Calculated properties

Formula & Symmetry & System & Method & Remark & Result \\
\hline
cobalt (Co) & P6$_3$/mmc & freestanding 0.79-nm-thick (0001)-oriented thin film, 4 atomic layers, with 9.6 N atoms/nm² adsorbed in an ordered layer on the top face, 300 K, current along [1-100] & r2SCAN on rescaled PBEsol geometries & not checked against measurements; a lower magnetic state may have been missed & ballistic-limit G/W 8.86 G₀/nm; Sharvin conductance per unit area 0.858 ×10¹⁵ S/m²; ballistic conductance per unit area relative to bulk 0.834; (σ/τ)/(σ/τ)_bulk at equal constant τ 0.511; G↑/(G↑ + G↓) in the ballistic limit (↑ = majority spin) 44 %; G$_{bal}$/G$_{bal}$,clean along the same crystal direction 0.856 \\
polar orthorhombic (Pca21) ZrO2 with Ce on 6.25% of the cation sites & - & (001) film at +2% biaxial strain, one quasi-random Zr30Ce2O64 cell, uniform polarization reversal with the polar and spacer layers swapping roles & DFT (LDA) & not checked against measurements & energy barrier for polarization reversal 34.5 meV per formula unit; energy of the switched state relative to the initial state, with the dopant sites unchanged 0.0 meV per formula unit; P$_s$ = ΔP/2 along the c axis 47.4 μC cm⁻² \\
perovskite KTaO3 & - & (110) film at +2% biaxial strain, space group Cmm2, pseudocubic axes a ≤ b & DFT-PBEsol & not checked against measurements; the cell is polar, so this may be a frozen ferroelectric's response; the soft mode is very sensitive to the pseudopotentials & polarization estimated from nominal ionic charges 15.1 μC cm⁻² \\
bixbyite yttrium oxide & - & Ti$_{Y}$, on the Y site with 6 O neighbours at a mean 2.28 Å, net spin 0 μB at charge +1 and 1 μB at charge 0 & hybrid DFT (HSE06) & the host also self-traps holes; such values missed their lab check & emission linewidth at 0 K for hole capture by the 0 charge state 0.63 eV \\
an SnS-type monolayer of SnGeS2 (Ge and S above, Sn and S below) & - & second-lowest form kept from a search in a 2×2 cell, on the polar form's lattice, space group P1 & r2SCAN+rVV10 & not checked against measurements; only roughly relaxed, and may have returned to the polar or another known form & energy relative to the polar phase 84.00 meV per 4-atom cell; magnitude of the electrostatic potential step across it 0.47 V; thickness between the outermost atomic planes 3.18 Å \\
In-Ga-Zn oxide (amorphous, 1:3:6 metal atomic ratio) & - & 10 O atoms (those within 4 Å of the defect) at an O vacancy (charge 0; the missing O was bonded to 3 In and 1 Zn; nearest metals In at 2.0 Å, Zn at 2.4 Å, In at 2.5 Å, In at 2.5 Å and In at 3.0 Å) & DFT (r2SCAN) & not checked against measurements; a learned potential made the glass; it may ionize in a larger cell & average initial-state O 1s core-level binding energy shift relative to the same atoms in the defect-free structure 0.05 eV \\
elementary step SiCl$_2$OCH(CH$_3$)$_2$* → SiClOCH(CH$_3$)$_2$* + Cl* at the Si/Ti-terminated (0001) surface of Ti$_5$Si$_3$ & - & - & rev-vdW-DF2 & this method missed its lab check; the program warned about an electronic state; further bonds break past the saddle & activation barrier relative to the adsorbed reactant 0.82 eV \\
iPrOH adsorbed on bare monoclinic HfO2(001) & - & coverage 0.95 per nm², reacted: split into C3H7O (on Hf) and H (on O), 1 O-H bond opened & r2SCAN+rVV10 & the surface is metastable, as it has a lower form; other products may be lower & reactive chemisorption energy, gas-phase reference (negative = exothermic) -2.99 eV \\
adsorbate-free TiN(100) & - & reaction H2S → SH* + H* (dissociative adsorption), 1.16 nm² cell & r2SCAN+rVV10 & not checked against measurements & reaction energy for the lowest-energy site found, from separated reactants to product -1.14 eV \\
conversion of adsorbed SiH$_2$SiH$_2$ to 2 SiH$_2$ adsorbates on the (210) surface of HfSi (Si-terminated, axis order b < c < a) & - & - & rev-vdW-DF2 & this method missed its lab check & activation barrier relative to the adsorbed reactant 0.85 eV \\
ditantalum nitride (Ta$_2$N) & P$\bar{3}$1m & argon trapped by the nitrogen vacancy, the lowest of the inequivalent N sites & r2SCAN+rVV10 on rescaled r2SCAN geometries & not checked against measurements; the lowest interstitial has a host atom off its site, which may take a high barrier to reach; in the undisturbed crystal it would dissolve less, bind to vacancies more strongly and perhaps move faster & log₁₀(N$_{vac}$/N$_{host}$) for a trapped Ar fraction of 0.5 at T = 100 °C -16.9; log₁₀(N$_{vac}$/N$_{host}$) for a trapped Ar fraction of 0.5 at T = 400 °C -9.7; log₁₀(N$_{vac}$/N$_{host}$) for a trapped Ar fraction of 0.5 at T = 800 °C -6.3 \\
gas-phase dissociative ionization e⁻ + SeH(NEt2) → Se(NEt2) + H⁺ + 2 e⁻ & - & - & ωB97M-V//ωB97X-D3(BJ) & not checked against measurements & thermochemical reaction threshold ΔE(0 K) 16.15 eV \\